Q: What does r2SCAN give for Ba<sub>2</sub>ZnWO<sub>6</sub> [Fm-3m, no. 225]?
A: The energy of formation is -2.7 eV/atom.

Task: estimate the PBEsol result for MgY<sub>2</sub>S<sub>3</sub> [P-3m1, no. 164].
Answer: density of states within about 0.2 eV of the Fermi level 0.273 states/eV per atom, shear modulus (Hill average) 48.46 GPa, Young's modulus (Hill average) 123.2 GPa, elastic constant C11 147.2 GPa, elastic constant C12 50.86 GPa and elastic constant C13 68.67 GPa

Q: What does HSE06 give for Hf2InTe4 [P2/m] (+3% uniaxial strain along [010])?
A: The density of states within about 0.2 eV of the Fermi level is 0.329 states/eV per atom, the energy relative to the unstrained cell is 5.429 meV/atom and the uniaxial stress, positive in tension is 1.704 GPa.

Task: estimate the PET-OMat-S (machine-learned potential) result for Co<sub>2</sub>AgSn<sub>4</sub> [R-3m, no. 166] (remark: without LO-TO splitting).
Answer: top optical phonon 196 cm-1

Task: estimate the SCAN+rVV10 result for BaPrAlO<sub>4</sub> [I4mm, no. 107].
Answer: hole mass (harmonic mean over directions) 3.659 m_e and largest spin moment on one atom 1.889 μB

Task: estimate the PBEsol result for Co2NiGa [P4/mmm] (remark: without LO-TO splitting).
Answer: top optical phonon 287 cm-1

Task: estimate the PET-MAD-S 1.6 (machine-learned potential) result for Zr<sub>5</sub>Zn<sub>4</sub>Al [P4/mmm, no. 123].
Answer: shear modulus (Hill average) 33.38 GPa, Young's modulus (Hill average) 90.63 GPa, elastic constant C11 134.4 GPa, elastic constant C12 87.29 GPa, elastic constant C13 97.20 GPa and elastic constant C33 122.9 GPa

Task: estimate the LDA result for BaIrIn<sub>2</sub> [Cmcm, no. 63].
Answer: density of states within about 0.2 eV of the Fermi level 0.524 states/eV per atom